{"formula": "trigonal Cu₄In₂Ti₃", "sg": "P3̄m1, trigonal", "xc": "r2SCAN meta-GGA", "states at the Fermi level [per eV per atom]": 0.37}